[TM] TiIn2F6 [P-3m1] (remark: doubtful: it includes the strain energy of another functional's geometry): formation enthalpy = -2.68 eV/atom
[SevenNet-l3i5 (machine-learned potential)] AlSc3Cd2O8 [R-3m]: formation enthalpy = -2.71 eV/atom